Computed values

When a sheet of Pb2Sn2I7Br (+1% biaxial strain in its plane) is calculated with PBEsol, the energy relative to the unstrained cell is 0.690 meV/atom and the mean in-plane stress, positive in tension is 0.187 N/m.
When Cd2Pt (Fm-3m, #225) is calculated with PBE, the elastic constant C44 is 15.47 GPa.
When TiNbAl6 (C2/m) (+1% biaxial strain in the (100) plane) is calculated with MACE-MPA-0 (machine-learned potential), the energy relative to the unstrained cell is 3.098 meV/atom and the mean in-plane stress, positive in tension is 3.120 GPa.
We ran rev-vdW-DF2 on MgO2Sn (P4mm, #99) (4 GPa) and found that its calculated smallest direct gap is 1.637 eV.